First-principles data

1. gaseous MoCl3(OiPr), name: trichloro(isopropoxo)molybdenum: binary-encounter-Bethe (BEB) theory on Hartree-Fock orbitals with an ωB97M-V threshold (remark: not checked against measurements; Hartree-Fock's electronic state may differ from DFT's) total electron-impact ionization cross section at 10 eV 0.126 Å², total electron-impact ionization cross section at 12 eV 0.318 Å², total electron-impact ionization cross section at 15 eV 1.79 Å², total electron-impact ionization cross section at 20 eV 6.58 Å², total electron-impact ionization cross section at 30 eV 13.6 Å², total electron-impact ionization cross section at 50 eV 19.8 Å²
2. gaseous MoCl2(CO)2, name: dicarbonyldichloromolybdenum: binary-encounter-Bethe (BEB) theory on Hartree-Fock orbitals with an ωB97M-V threshold (remark: not checked against measurements; Hartree-Fock's electronic state may differ from DFT's) total electron-impact ionization cross section at 10 eV 0.189 Å², total electron-impact ionization cross section at 12 eV 0.582 Å², total electron-impact ionization cross section at 15 eV 2.05 Å², total electron-impact ionization cross section at 20 eV 5.13 Å², total electron-impact ionization cross section at 30 eV 9.99 Å², total electron-impact ionization cross section at 50 eV 14.2 Å²
3. gaseous SiHClI, name: chloroiodosilyl radical: binary-encounter-Bethe (BEB) theory on Hartree-Fock orbitals with an ωB97M-V threshold (remark: not checked against measurements) total electron-impact ionization cross section at 10 eV 0.230 Å², total electron-impact ionization cross section at 12 eV 0.946 Å², total electron-impact ionization cross section at 15 eV 2.73 Å², total electron-impact ionization cross section at 20 eV 5.76 Å², total electron-impact ionization cross section at 30 eV 9.35 Å², total electron-impact ionization cross section at 50 eV 11.6 Å²
4. gaseous imidazole: binary-encounter-Bethe (BEB) theory on Hartree-Fock orbitals with an ωB97M-V threshold (remark: not checked against measurements) total electron-impact ionization cross section at 10 eV 0.180 Å², total electron-impact ionization cross section at 12 eV 0.647 Å², total electron-impact ionization cross section at 15 eV 1.58 Å², total electron-impact ionization cross section at 20 eV 3.35 Å², total electron-impact ionization cross section at 30 eV 6.31 Å², total electron-impact ionization cross section at 50 eV 9.03 Å²
5. gaseous CuO, name: copper monoxide: binary-encounter-Bethe (BEB) theory on Hartree-Fock orbitals with an ωB97M-V threshold (remark: not checked against measurements; Hartree-Fock's electronic state may differ from DFT's) total electron-impact ionization cross section at 10 eV 0.0268 Å², total electron-impact ionization cross section at 12 eV 0.191 Å², total electron-impact ionization cross section at 15 eV 0.579 Å², total electron-impact ionization cross section at 20 eV 1.43 Å², total electron-impact ionization cross section at 30 eV 2.64 Å², total electron-impact ionization cross section at 50 eV 3.90 Å²
6. gaseous Ti(SiCl3)Cl3, name: trichloro(trichlorosilyl)titanium: binary-encounter-Bethe (BEB) theory on Hartree-Fock orbitals with an ωB97M-V threshold (remark: not checked against measurements; Hartree-Fock's electronic state may differ from DFT's) total electron-impact ionization cross section at 10 eV 0.00934 Å², total electron-impact ionization cross section at 12 eV 0.244 Å², total electron-impact ionization cross section at 15 eV 1.82 Å², total electron-impact ionization cross section at 20 eV 7.49 Å², total electron-impact ionization cross section at 30 eV 15.2 Å², total electron-impact ionization cross section at 50 eV 21.4 Å²
7. gaseous SiCl(OSiH3), name: chloro(siloxo)silicon: binary-encounter-Bethe (BEB) theory on Hartree-Fock orbitals with an ωB97M-V threshold (remark: not checked against measurements) total electron-impact ionization cross section at 10 eV 0.0184 Å², total electron-impact ionization cross section at 12 eV 0.389 Å², total electron-impact ionization cross section at 15 eV 1.58 Å², total electron-impact ionization cross section at 20 eV 4.23 Å², total electron-impact ionization cross section at 30 eV 7.94 Å², total electron-impact ionization cross section at 50 eV 10.7 Å²
8. gaseous GaMe3(NH3), name: amminetrimethylgallium: binary-encounter-Bethe (BEB) theory on Hartree-Fock orbitals with an ωB97M-V threshold (remark: not checked against measurements) total electron-impact ionization cross section at 10 eV 0.393 Å², total electron-impact ionization cross section at 12 eV 1.08 Å², total electron-impact ionization cross section at 15 eV 2.60 Å², total electron-impact ionization cross section at 20 eV 6.09 Å², total electron-impact ionization cross section at 30 eV 11.0 Å², total electron-impact ionization cross section at 50 eV 15.0 Å²
9. gaseous RuOI, name: iodooxoruthenium: binary-encounter-Bethe (BEB) theory on Hartree-Fock orbitals with an ωB97M-V threshold (remark: not checked against measurements; its ionization threshold is unsure; Hartree-Fock's electronic state may differ from DFT's; a ground state's spin is unsure) total electron-impact ionization cross section at 10 eV 0.197 Å², total electron-impact ionization cross section at 12 eV 1.20 Å², total electron-impact ionization cross section at 15 eV 2.88 Å², total electron-impact ionization cross section at 20 eV 5.41 Å², total electron-impact ionization cross section at 30 eV 8.54 Å², total electron-impact ionization cross section at 50 eV 10.7 Å²
10. gaseous styrene: binary-encounter-Bethe (BEB) theory on Hartree-Fock orbitals with an ωB97M-V threshold (remark: not checked against measurements) total electron-impact ionization cross section at 10 eV 0.467 Å², total electron-impact ionization cross section at 12 eV 1.33 Å², total electron-impact ionization cross section at 15 eV 2.96 Å², total electron-impact ionization cross section at 20 eV 6.35 Å², total electron-impact ionization cross section at 30 eV 11.6 Å², total electron-impact ionization cross section at 50 eV 16.2 Å²
11. gaseous Rh(NH2)(OAc)2, name: bis(acetato)(amido)rhodium: binary-encounter-Bethe (BEB) theory on Hartree-Fock orbitals with an ωB97M-V threshold (remark: not checked against measurements; its ionization threshold is unsure; Hartree-Fock's electronic state may differ from DFT's) total electron-impact ionization cross section at 10 eV 0.213 Å², total electron-impact ionization cross section at 12 eV 0.543 Å², total electron-impact ionization cross section at 15 eV 1.74 Å², total electron-impact ionization cross section at 20 eV 5.34 Å², total electron-impact ionization cross section at 30 eV 11.9 Å², total electron-impact ionization cross section at 50 eV 18.2 Å²
12. gaseous SiH2F, name: fluorosilyl radical: binary-encounter-Bethe (BEB) theory on Hartree-Fock orbitals with an ωB97M-V threshold (remark: not checked against measurements) total electron-impact ionization cross section at 10 eV 0.123 Å², total electron-impact ionization cross section at 12 eV 0.360 Å², total electron-impact ionization cross section at 15 eV 0.780 Å², total electron-impact ionization cross section at 20 eV 1.65 Å², total electron-impact ionization cross section at 30 eV 3.17 Å², total electron-impact ionization cross section at 50 eV 4.36 Å²